Computed values

A Zn atom (neighbours O at 1.90, 1.97 and 2.03 Å; H at 1.78 Å; nearest metal Zn at 3.01 Å; 1.78 Å from the defect) at an O vacancy holding two H (charge +2; as one H on metal and a hydroxyl; the missing O was bonded to 3 In and 1 Zn; nearest metals In at 1.8 Å, Zn at 2.0 Å, In at 2.4 Å, In at 2.6 Å and Ga at 3.5 Å) in amorphous InGaZnO4 was studied in DFT (r2SCAN) (remark: such values missed their lab check; a learned potential made the glass; includes a lasting rearrangement of the glass), where its ⁶⁷Zn C_Q equals -26.0 MHz and its quadrupolar asymmetry parameter η<sub>Q</sub> equals 0.64.